Within hybrid DFT (HSE06), CuGeAsTe [Pca2_1] is found to have a theoretical minimum vertical gap between the valence and conduction bands of 0.37 eV. Within hybrid DFT (HSE06), Ba4Ge2Te5Se3 [P1] is found to have a theoretical minimum vertical gap between the valence and conduction bands of 1.46 eV. In2Si2O7 [C2/m] was studied in PBE0, where its theoretical minimum vertical gap between the valence and conduction bands equals 5.56 eV, its theoretical Eg^SOC equals 5.49 eV, its crystal density equals 5.02 g/cm3 and its energy relative to competing phases equals -13 meV atom⁻¹. Experiment gives it a density of 5112 kg/m³, or 5.112 g/cm³. Sr3CaO4 [Pm-3m] was studied in DFT (r2SCAN), where its theoretical minimum vertical gap between the valence and conduction bands equals 3.82 eV. Within hybrid DFT (HSE06), In2S3 [R-3c] is found to have a theoretical minimum vertical gap between the valence and conduction bands of 1.62 eV. When In2S3 (β, I41/amd) is measured, the smallest direct gap is 2.03 eV (300 K, optical). Within r2SCANh, Tb2HgO4 [C2/m] (remark: 4f levels left out) is found to have a theoretical minimum vertical gap between the valence and conduction bands of 3.64 eV. Ti2SnO6 [P42/mnm] was studied in r2SCANh, where its theoretical minimum vertical gap between the valence and conduction bands equals 3.01 eV, its theoretical Eg^SOC equals 3.01 eV, its crystal density equals 5.28 g/cm3 and its energy relative to competing phases equals 39 meV atom⁻¹. TiSn(BO3)2 [R-3] was studied in hybrid DFT (HSE06), where its theoretical minimum vertical gap between the valence and conduction bands equals 3.23 eV.